Q: What does PET-MAD-S 1.6 (machine-learned potential) give for half-Heusler LiZnAs (F-43m)?
A: The volume is 17.1 Å³/atom.

Experiment gives unstrained Cu2O (Pn-3m) a band gap of 2.2 eV (0 K).
Task: estimate the N12 result for Cu2O (Pn-3m) (+1.5% uniaxial strain along [111]).
Answer: computed smallest direct gap 0.587 eV

Q: What does TM give for NbMo2W (P4/mmm)?
A: The density of states within about 0.4 eV of the Fermi level is 0.491 states/eV per atom and the energy of mixing from NbW3 and NbMo3 in the P4/mmm structure is -23.58 meV/atom.

Q: What does HSE06 give for Ca3ZnO4 (Pm)?
A: The computed band gap is 3.48 eV.

Q: What does LDA give for SnMoS4 (Cm)?
A: The formation energy is -0.50 eV/atom.

Task: estimate the HSE06 result for GeSi5 (Imm2).
Answer: computed band gap 1.12 eV

Task: estimate the r2SCAN result for NaAlPH (P6_3mc) (at 7.5 GPa).
Answer: lattice constant a 3.762 Å, lattice constant c 9.813 Å, density 2.263 g/cm³, mean distance to the nearest neighbour 1.958 Å, shortest distance from P to its first shell of neighbours 2.307 Å and longest distance from P to its first shell of neighbours 2.307 Å

Q: What does AM05+SOC give for LiMgZrAu (F-43m)?
A: The volume is 17.5 Å³/atom.

Task: estimate the optB86b-vdW result for Zn2SnPbSb4 (I-4).
Answer: computed band gap 0.00 eV

Task: estimate the r2SCAN+D3(BJ) result for Bi2TlO4F (C2/m).
Answer: computed band gap 1.96 eV

Q: What does revPBE0 give for Zn2Cd4SeTe5 (P3m1)?
A: The computed smallest direct gap is 2.034 eV.

Q: What does MACE-MPA-0 (machine-learned potential) give for CoLi7 (I4/mmm)?
A: The lowest optical phonon at the zone centre (negative if imaginary) is 138.5 cm⁻¹.

Q: What does r2SCAN give for Cs3O4F (I4/mmm) (on the lattice of Rb3O4F)?
A: The lowest optical phonon at the zone centre (negative if imaginary) is 18.65 cm⁻¹.

Q: What does HSE06 give for Al5Sb3O3 (Pmm2)?
A: The formation energy is -1.17 eV/atom.

Task: estimate the WC result for Rb2Na3LiH6 (C2).
Answer: computed band gap 2.83 eV

Task: estimate the GW (G0W0 from r2SCAN) result for AuCN (P6mm).
Answer: computed smallest direct gap 2.297 eV